Computed values

DFT (r2SCAN) gives the (10-10) surface of ThNiIn (P-62m) (ending in half a plane of ThNiIn over In) a work function of 3.84 eV.

DFT (r2SCAN) predicts that NiPt3(0001) (P6_3/mmc, hexagonal) (terminated by NiPt3 over NiPt3) has a work function of 5.44 eV.

DFT (r2SCAN) gives FeRu2Ta(110) (Fm-3m, cubic) (terminated by FeRu2Ta over FeRu2Ta) a work function of 4.70 eV.

DFT (r2SCAN) gives B2Ir6Sn5(10-11) (P-62m, hexagonal) (terminated by a half layer of Sn over Ir2SnB) a work function of 4.61 eV.

DFT (r2SCAN) predicts that AgIn5La(001) (P4/mmm, tetragonal) (terminated by LaIn over 2 In) has a work function of 2.72 eV.

DFT (r2SCAN) predicts that the (103) surface of Sr3Nb2O7 (I4/mmm) (ending in half a plane of O over Sr) has a work function of 2.78 eV.

DFT (r2SCAN) predicts that CN2Ti6(100) (P4_2/mnm, tetragonal) (terminated by 3 Ti over CN2) has a work function of 3.24 eV.

DFT (r2SCAN) predicts that Heusler Co2NbSn(100) (terminated by 2 Co over NbSn) has a work function of 4.35 eV.

DFT (r2SCAN) gives CaBe2Ge2-type Ir2Si2Y(101) (terminated by a half layer of Y over IrSi) a work function of 3.71 eV.

DFT (r2SCAN) predicts that AlPtU(11-21) (P-62m, hexagonal) (terminated by Al over Pt) has a work function of 3.90 eV.

r2SCAN+rVV10 gives DySbSc(100) (P4/nmm, tetragonal) (terminated by DySbSc over DySbSc) a work function of 3.51 eV.

DFT (r2SCAN) gives Pd3Zn5(110) (Cmmm, orthorhombic) (terminated by a half layer of Zn over Pd) a work function of 4.44 eV.

DFT (r2SCAN) gives Fe3Ir(110) (P4/mmm, tetragonal) (terminated by a half layer of Fe over FeIr) a work function of 4.04 eV.

DFT (r2SCAN) predicts that IrSm3(100) (Pnma, orthorhombic) (terminated by 2 Sm over Ir) has a work function of 2.69 eV.

DFT (r2SCAN) gives the (010) surface of Sc3MgIn2 (C2/m) (ending in Sc3MgIn2 over Sc3MgIn2) a work function of 3.94 eV.

DFT (r2SCAN) gives CuRh4Sc3(10-11) (R-3m, rhombohedral) (terminated by Rh over Sc, Rh, Sc, Rh and Sc) a work function of 3.71 eV.

DFT (r2SCAN) gives orthorhombic Ge5Y3(101) (terminated by a half layer of Ge over 2 Ge) a work function of 3.89 eV.

DFT (r2SCAN) gives CsF6Ni2(110) (Fd-3m, cubic) (terminated by a half layer of F over CsNiF2) a work function of 6.61 eV.

DFT (r2SCAN) gives the (111) surface of B2 RhGa (Pm-3m) (ending in Rh over Ga) a work function of 4.59 eV.

DFT (r2SCAN) predicts that the (10-10) surface of TiCoGe (P-62m) (ending in TiCoGe over Co) has a work function of 4.29 eV.

DFT (r2SCAN) gives C15 Mn2U(110) (terminated by Mn over UMn) a work function of 3.82 eV.

DFT (r2SCAN) gives ClCu3S3Te(11-20) (R3m, rhombohedral) (terminated by Cu over 2 S) a work function of 5.56 eV.

DFT (r2SCAN) predicts that La3Ni3Zn(001) (Cmcm, orthorhombic) (terminated by LaNi over La) has a work function of 2.60 eV.

DFT (r2SCAN) predicts that Al4Co2Mn(01-12) (R-3m, rhombohedral) (terminated by a half layer of Mn over Al) has a work function of 4.15 eV.

DFT (r2SCAN) predicts that Nb4NiS8(0001) (P6_3/mmc, hexagonal) (terminated by Ni over 4 S) has a work function of 4.37 eV.

DFT (r2SCAN) predicts that CCr2LaSi2(001) (P4/mmm, tetragonal) (terminated by a half layer of La over Si) has a work function of 2.16 eV.

DFT (r2SCAN) predicts that Ca5Pt2(110) (C2/c, monoclinic) (terminated by Ca over Pt) has a work function of 2.78 eV.

DFT (r2SCAN) predicts that Al8Sc3Zr(01-12) (R3m, rhombohedral) (terminated by 6 Al over ScZr) has a work function of 4.31 eV.

DFT (r2SCAN) gives Al8Ge(110) (I4/mmm, tetragonal) (terminated by a half layer of Al2Ge over 3 Al) a work function of 4.40 eV.

DFT (r2SCAN) predicts that Ag5La6Pt(100) (Cmmm, orthorhombic) (terminated by Ag5La6Pt over Ag5La6Pt) has a work function of 2.98 eV.

DFT (r2SCAN) predicts that IrSiTa(100) (Pnma, orthorhombic) (terminated by a half layer of Ta over Ta) has a work function of 4.05 eV.

DFT (r2SCAN) gives BaO6PtTa(0001) (P312, trigonal) (terminated by a half layer of Ba over 3 O) a work function of 3.69 eV.